optB86b-vdW gives substitutional Cr on the Ta site in 1T-TaS2 (space group P-3m1, trigonal) (1 out of 9) (remark: doubtful: it includes the strain energy of another functional's geometry) a substitutional energy of 1.2 eV.